| Formula | Case | Functional | Remark | pre-reaction adsorption energy (negative = favorable) [eV] | Reaction energy from separated reactants to product [eV] | Reaction energy ΔE at the best site identified (product minus isolated reactants) [eV] |
|---|---|---|---|---|---|---|
| α-cristobalite SiO2(101) with 4.9 single silanols per nm² | etch step (*CH2)(*O)2SiF + CH3F(g) → (*CH2)(*O)SiF2 + *OCH3 (CH3F breaking the Si-O back bond; CH2 in place of one of the site's O neighbours), 1.63 nm² cell | r²SCAN+rVV10 | not checked against measurements | -0.44 | 0.81 | 0.23 |